Compound; Symmetry; System; Method; Remark; Result
ceria (CeO2); Fm-3m; C on O's site; DD-RSH-CAM; further charges may be stable; emission FWHM at 300 K for hole capture in charge state -1 0.53 eV
SrAg2(001); Imma, no. 74; Sr-terminated, with 2 Ag beneath; r2SCAN meta-GGA; -; electron work function 2.4 eV
Y2NBr3; C2/m, no. 12; -; r²SCAN+rVV10; -; "formation energy relative to the convex hull 9 meV/atom; E_coh per atom 5.11 eV per atom; calculated density 4.70 g cm⁻³"
Gd(NO3)(OH)2(001); P21, no. 4; terminated by O (out of NO2), with NO (out of NO2) and O beneath; r²SCAN+rVV10; -; surface formation energy 0.4 J/m2
Ba4Si2Te5Se3(100); P1, no. 1; terminated by a half-occupied layer of Se, with Ba2SiTe2 beneath, from the bulk band edges; r²SCAN+rVV10; -; ionization energy 5.3 eV
Mg2ZnS3; Cc, no. 9; S-on-Zn antisite (SZn); r²SCAN with HSE06 band edges; -; "zero-phonon line for hole capture in charge state -1 2.32 eV; lattice reorganization energy λ (h⁺ capture, initial q = -1) 1.12 eV; mean phonon energy ħω for hole capture at q = -1 21 meV; lower-bound estimate of the Huang–Rhys parameter S for hole trapping in charge state -1 52.6; classical nonradiative hole-trapping barrier (defect charge -1 before capture) 0.33 eV; photoluminescence peak energy for radiative recombination of a valence-band hole with the defect in charge state -1 1.21 eV"
Mg0.75Mn0.25Te; P63mc; random alloy; r²SCAN+rVV10; -; "average magnesium–tellurium nearest-neighbour (NN) separation 2.79 Å; average manganese–tellurium nearest-neighbour (NN) separation 2.74 Å"
monoclinic HfO2; P21/c; Ba on Hf's site next to F on O's site; PBE0; -; "association energy for Ba(Hf)[2−] + F(O)[+] → (Ba(Hf)–F(O))[−] (isolated defects minus complex) 1.02 eV; association energy for Ba(Hf)[2−] + F(O)[−] → (Ba(Hf)–F(O))[3−] (isolated defects minus complex) 1.00 eV"